DFT results

free-standing (110) slab of monoclinic (P21/c) HfO₂ with 8 cation layers, 2 F in place of one O, substitution density 1 per 38 Å² on each surface by r2SCAN+rVV10 (remark: not checked against measurements; the k-mesh can miss a band edge) → IP (average of both sides) 8.38 eV, depth of the conduction band minimum below the vacuum level, averaged over both faces 3.77 eV, theoretical VBM–CBM gap (counting any surface states) 4.60 eV
t-ZrO₂ (001) slab in vacuum (P42/nmc, 6 cation layers), 2 O removed from each face of the 26 Å² slab cell with 2 F added for each one, indexed using cell edges of 3.6, 3.6 and 5.2 Å by r2SCAN+rVV10 (remark: the same calculation in HSE06 missed its lab check; it may have no barrier to the lower form; only metastable; the k-mesh can miss a band edge) → ionization energy from the bulk VBM at the surface with the higher vacuum level 8.73 eV, ionisation potential from the bulk valence band maximum at the lower-vacuum-level face 8.70 eV
unsupported 6-cation-layer Hf₀.₅Zr₀.₅O₂ (100) slab cleaved from the antipolar Pbca phase, orientation given for a 10.0 Å × 5.2 Å × 5.1 Å cell, alternating hafnium and zirconium planes, biaxial strain ε = -3%, bare surfaces by r2SCAN+rVV10 (remark: not checked against measurements; it may have no barrier to the lower form; only metastable; the k-mesh can miss a band edge) → IP (average of both sides) 7.64 eV, depth of the conduction band minimum below the vacuum level, averaged over both faces 3.58 eV, theoretical VBM–CBM gap (counting any surface states) 4.07 eV
a free-standing (11-20) film of 10 cation layers cut from wurtzite (P63mc) GaN, with 1 NH3 taken up on each face per 29 Å² cell by r2SCAN+rVV10 (remark: not checked against measurements; sensitive to the arrangement of H; the k-mesh can miss a band edge) → IP (average of both sides) 5.44 eV, depth of the conduction band minimum below the vacuum level, averaged over both faces 3.14 eV, theoretical VBM–CBM gap (counting any surface states) 2.30 eV
a free-standing (110) film of 3 cation layers cut from rutile (P42/mnm) TiO2, bare by HSE06 on r2SCAN+rVV10 geometries (remark: not checked against measurements; the k-mesh can miss a band edge) → IP (average of both sides) 8.46 eV, depth of the conduction band minimum below the vacuum level, averaged over both faces 5.47 eV, theoretical VBM–CBM gap (counting any surface states) 3.00 eV